MoNi5 in F-43m, Re substituting for Mo, 1 in 4 | HSE06 | average DOS within approximately ±0.4 eV of the Fermi level 0.701 states/eV per atom
NbV2 in Fd-3m, Mo_{Nb} center, 1 of 8 replaced | optB88-vdW | average DOS within approximately ±0.4 eV of the Fermi level 1.214 states/eV per atom
N4Sc3Zr in Cmmm, V_{N}^0 center (next to 4 Sc and 2 Zr), 32-atom host supercell | PBEsol | average DOS within approximately ±0.4 eV of the Fermi level 0.198 states/eV per atom
C14 Be2W in P63/mmc, neutral Be vacancy (site 1 of 2), 36-atom cell | HSE12s+SOC | average DOS within approximately ±0.4 eV of the Fermi level 0.203 states/eV per atom
Au2In2Sn in P-3m1, Cu_{Au} center, 1 of 12 replaced | HSE06 | average DOS within approximately ±0.4 eV of the Fermi level 0.376 states/eV per atom
Co7Ge2Si2 in P-6m2 | PBEsol | average DOS within approximately ±0.4 eV of the Fermi level 1.140 states/eV per atom | spin polarization P close to the Fermi level -18.92 % | maximum local spin moment 0.790 Bohr magnetons
AsCu3S4 in P-43m, Pd_{As} center, 1 of 4 replaced | TM | average DOS within approximately ±0.4 eV of the Fermi level 0.471 states/eV per atom
CuGa2Sc in P4/mmm, Hf_{Sc} center, 1 of 8 replaced | BEEF-vdW | average DOS within approximately ±0.4 eV of the Fermi level 0.485 states/eV per atom